DFT results

diamond cubic silicon, Au_{Si}–Feᵢ pair, charge 0, spin 3/2, about Cs symmetry, nucleus: Si with 3 Si at 2.34 to 2.39 Å, 1 Au at 2.47 Å and 1 Fe at 2.57 Å, 2.57 Å from the atom with the most spin, mean of 2 alike; r²SCAN on HSE06 geometries (remark: the isotropic part lacks core polarization); Si-29 contact hyperfine constant 8.45 MHz; anisotropic part b of the silicon-29 hyperfine interaction (where A∥ = a + 2b) 2.86 MHz
4H-silicon carbide, As_{Si}–Mg_{Si} pair, 4H polytype, charge 0, spin 1/2, on the quasi-cubic site of Si and the quasi-cubic site of Si, about C1 symmetry, nucleus: Si with 4 C at 1.85 to 1.89 Å, 1.85 Å from the atom with the most spin, the higher in isotropic coupling's size of 2 such; PBEsol on HSE06 geometries (remark: the isotropic part lacks core polarization); Si-29 contact hyperfine constant 17.4 MHz; anisotropic part b of the silicon-29 hyperfine interaction (where A∥ = a + 2b) -0.37 MHz
α-quartz SiO2 in P3221, C on Si's site next to interstitial Li, charge 0, spin 1/2, about C1 symmetry, nucleus: Si with 4 O at 1.60 to 1.66 Å, 2.69 Å from the atom with the most spin; DD-PBE0 on HSE06 geometries (remark: the isotropic part lacks core polarization); Si-29 contact hyperfine constant -12.6 MHz; anisotropic part b of the silicon-29 hyperfine interaction (where A∥ = a + 2b) -1.64 MHz
beta-Si3N4 in P63/m, Ir on Si's site, charge -1, spin 1, about Cs symmetry, nucleus: Si with 4 N at 1.66 to 1.73 Å, 3.17 Å from the atom with the most spin; HSE06 (remark: the ground state is unsure; the isotropic part lacks core polarization); Si-29 contact hyperfine constant -1.90 MHz; anisotropic part b of the silicon-29 hyperfine interaction (where A∥ = a + 2b) 0.61 MHz
zinc-blende SiGe, Fe_{Si} defect, an ordered alloy, charge -1, spin 5/2, about Td symmetry, nucleus: Si with 4 Ge at 2.39 to 2.40 Å, 3.93 Å from the atom with the most spin, mean of 12 alike; HSE06 (remark: the ground state is unsure; the isotropic part lacks core polarization); Si-29 contact hyperfine constant -4.13 MHz; anisotropic part b of the silicon-29 hyperfine interaction (where A∥ = a + 2b) -0.72 MHz